Computed values

KLiNaS₄V in I4̄ (fixed KNaLiVSe₄ cell) was studied in r2SCAN, where its static dielectric constant equals 12.7.
Within PBEsol, Li2MgHgF6 in R3 is found to have a static dielectric constant of 9.5.
the lithium calcium lead bromide Li₂CaPbBr₆ in R3 was studied in PBEsol, where its static dielectric constant equals 11.2.
When HfO2 (phase not stated) is measured, the static permittivity is 24. Within PBEsol, t-HfO₂ is found to have a static dielectric constant of 81.8.
the sodium lead sulfide Na₂Pb₂S₃ in C2/m (uniaxial strain ∥ [001]: +1.5%, transverse dimensions constant) was studied in PBEsol, where its static dielectric constant equals 39.3.
Cl₂F₄KRbTi in Cm was studied in PBEsol, where its static dielectric constant equals 8.7.
the cadmium mercury zinc sulfide Cd₂HgZn₃S₆ in P3m1 (+2% (101̄0) biaxial strain, out-of-plane dimension fixed) was studied in PBEsol (remark: doubtful), where its static dielectric constant equals 11.8.
Experiment gives unstrained AgGaS2 (chalcopyrite, I-42d) a static permittivity of 8.37. Within N12, tetragonal AgGaS₂ (uniaxial strain ε = -1.5% along [001]) is found to have a static dielectric constant of 9.3.
BiGeO₅Sb in Cm was studied in PBEsol, where its static dielectric constant equals 36.4.
Within PBEsol, the thallium indium chloride TlInCl₃ in R3 is found to have a static dielectric constant of 14.0.
Within r2SCAN, ordered AgCa₀.₅Sr₀.₅Cl₃ in R3 is found to have a static dielectric constant of 7.6.
the magnesium cadmium zinc sulfide MgCdZnS₃ in R3m (uniaxial strain ε = -1% along [112̄0]) was studied in PBEsol, where its static dielectric constant equals 8.5.
In the lab, MgWO4 (P2/c) shows a static permittivity of 18 (298 K, eps22 component, 5-500 kHz). the magnesium tungsten oxide MgWO₄ in I4₁/a was studied in PBEsol, where its static dielectric constant equals 20.1.
the sodium silver titanium selenide NaAg₃TiSe₄ in P4̄3m was studied in LDA, where its static dielectric constant equals 8.0.
Within r2SCAN+D4, ordered Ga₀.₂₅Al₀.₇₅Sb₀.₅As₀.₅ in Pmm2 (remark: doubtful) is found to have a static dielectric constant of 12.0.
ordered Cs₀.₅Na₀.₅MgP in P4mm was studied in PBEsol (remark: doubtful), where its static dielectric constant equals 13.1.